Computed values

| Compound | Space group | Case | measured | Functional | Remark | Result |
|---|---|---|---|---|---|---|
| tetragonal CuAlSe2 | No. 84 | Zn replacing Cu (Zn_Cu), 1/8 substitution | undoped CuAlSe2 (chalcopyrite, I-42d): band gap 2.71 eV | r²SCAN | doubtful: the cell's symmetry or starting geometry may have kept it from a lower structure | calculated widest gap in the density of states around EF 1.603 eV; calculated energy separation between the highest filled and lowest empty states 0.494 eV |
| trigonal Hf10Ga6C | No. 162 | - | - | HSE12s | - | density of electronic states g(E) within roughly 0.4 eV on either side of the Fermi level 0.528 states/eV per atom |
| tetragonal Ba8AgAs5 | No. 82 | Ge replacing As (Ge_As) (site 1 of 2), dopant: Ge, 20% | - | WC | - | total magnetic moment per cell 1 μB |
| SnGe6 | R-3m | neutral Ge vacancy (site 5 of 6), 42-atom cell | - | LDA | - | density of electronic states g(E) within roughly 0.4 eV on either side of the Fermi level 0.177 states/eV per atom |
| Ti2ZnAl3 | - | (100) film, about 8 Å thick (on the ordered crystal's own axes), with In for the outermost Al | - | TM | - | calculated band gap Eg 0.0 eV |
| InAu2Sb | P4/mmm | (110) surface, 5.6 Å film | - | MS-B86bl | doubtful: it includes the strain energy of another functional's geometry | surface energy 0.4 J/m^2 |
| monoclinic Ta3V2S8 | No. 12 | - | - | r²SCAN | - | density of electronic states g(E) within roughly 0.4 eV on either side of the Fermi level 0.430 states/eV per atom; spin polarisation near the Fermi level -1.54 %; largest on-site spin moment 1.999 μB |
| tetragonal FePt2(001) surface | No. 141 | film 17.2 angstroms in thickness | - | HISS | - | density of electronic states g(E) within roughly 0.2 eV on either side of the Fermi level 0.313 states/eV per atom; spin polarisation near the Fermi level 3.14 %; largest on-site spin moment 3.670 μB |
| trigonal Y2CI2 | No. 164 | 2D slab, number of layers: 1 | - | rVV10 | - | harmonic mean of the directional hole effective masses 0.350 m_e |
| tetragonal AgZnAsO4(100) surface | No. 82 | film 5.0 angstroms in thickness | - | r²SCAN | - | surface energy 0.5 J/m^2 |
| Hf2PtS3Se3 | Cm | sheet, 1 layer | - | r2SCAN+rVV10 | - | electron affinity (EA) 4.8 eV |
| tetragonal Pd3Ni | No. 139 | Co replacing Ni (Co_Ni), 1/8 substitution | - | r²SCAN | - | density of electronic states g(E) within roughly 0.4 eV on either side of the Fermi level 1.134 states/eV per atom; spin polarisation near the Fermi level -56.59 %; total magnetic moment per cell 16.16 μB; largest on-site spin moment 2.317 μB |
| tetragonal Ag4Al3 | No. 139 | - | - | PET-OMat-S (machine-learned potential) | - | volume 17 Å^3/atom |
| orthorhombic SrCO3 | No. 40 | - | SrCO3 (Pnma): formation enthalpy -1220.1 kJ/mol (298 K) | MACE-MPA-0 (machine-learned potential) | - | formation energy -2.4 eV per atom |
| trigonal ZrNi8Zn3 | No. 156 | Cd replacing Zn (Cd_Zn) (next to 12 Ni, 1 Zn and 3 Zr), 1/9 substitution | - | HSE | - | density of electronic states g(E) within roughly 0.4 eV on either side of the Fermi level 0.550 states/eV per atom |
| monoclinic BeSnPAs | No. 9 | neutral vacant As site (Va_As), periodic cell with 32 atoms | - | r²SCAN | - | maximum host-atom displacement Δr_max 0.429 angstrom |